## InNbF$_{8}$ in P2/c, monoclinic
r2SCAN+rVV10 results
mean atomic volume: 13.9 Å³/atom

## GeMoO$_{5}$ in Pbcn, orthorhombic
r2SCAN+rVV10 results
mean atomic volume: 10.9 Å³/atom

## HfTi$_{3}$O$_{5}$ in C2, monoclinic
r2SCAN+U results
mean atomic volume: 11.7 Å³/atom

## CoCrF$_{7}$ in C2/m, monoclinic
r2SCAN+U+rVV10 results
mean atomic volume: 11.7 Å³/atom

## IrMo$_{3}$Te$_{5}$ in P-1, triclinic, spin polarization neglected
r2SCAN+rVV10 results
mean atomic volume: 27.3 Å³/atom

## YCu$_{3}$Ge$_{2}$ in Pmmn, orthorhombic
r2SCAN meta-GGA results
mean atomic volume: 15.9 Å³/atom

## Sr$_{2}$SnC$_{3}$ in C2/m, monoclinic
r2SCAN+rVV10 results
mean atomic volume: 22.7 Å³/atom

## NaRh$_{2}$NbO$_{6}$ in R-3, rhombohedral
r2SCAN meta-GGA results
mean atomic volume: 11.9 Å³/atom